Simulation summary

When the (101) face of tetragonal LuNi$_2$Si$_2$ (I4/mmm) (outermost layer a half-occupied layer of Lu, subsurface Ni) is calculated with r²SCAN, the tensile surface stress averaged over directions is 0.6 N/m. We ran r²SCAN on the (010) face of orthorhombic BaRh$_2$In$_5$ (Immm) (outermost layer 2 In, subsurface BaRh$_2$In) and found that its tensile surface stress averaged over directions is 0.5 N/m. When the (100) face of orthorhombic Sn$_2$IF$_3$ (Cmcm) (outermost layer Sn$_2$IF$_3$, subsurface Sn$_2$IF$_3$) is calculated with r²SCAN, the tensile surface stress averaged over directions is -0.3 N/m. When the (101) face of tetragonal Nb$_2$Rh$_2$GaSb (I$\bar{4}$2d) (outermost layer a half-occupied layer of Rh, subsurface NbSb, Rh and NbGa) is calculated with r²SCAN, the tensile surface stress averaged over directions is 3.0 N/m. When the (114) face of orthorhombic Ba$_3$Au$_4$Ga$_4$ (Immm) (outermost layer Au, subsurface Au and BaGa) is calculated with r²SCAN, the tensile surface stress averaged over directions is 0.3 N/m. We ran r²SCAN+rVV10 on the (010) face of monoclinic Ba$_2$SnS$_4$ (P2$_1$/c) (outermost layer S, subsurface S) and found that its tensile surface stress averaged over directions is 0.6 N/m. We ran r²SCAN on the (10$\bar{1}$) face of monoclinic Ti$_2$S$_3$ (C2/m) (outermost layer Ti$_2$S$_3$, subsurface Ti$_2$S$_3$) and found that its tensile surface stress averaged over directions is 1.4 N/m. We ran r²SCAN on the (001) face of monoclinic SnRuS (P2$_1$/c) (outermost layer Sn, subsurface S) and found that its tensile surface stress averaged over directions is -0.3 N/m.